Computed values

clean β-Si3N4(0001) surface, C atom (in C6H17N2Si; bonded to 3 H and N; C-N 1.49 Å) of reacted SiMe2(NMe2)2 (split into C6H17N2Si (on N and Si) and H (on N)), adsorption density 0.67 nm⁻²
functional: r2SCAN ΔSCF on r2SCAN+rVV10 geometries
remark: its lab check passed, but had no case like this; the surface is metastable, as it has a lower form; other products may be lower
C 1s BE (vs. E_vac of the adsorbate-free surface, one-point calibration to experiment): 290.67 eV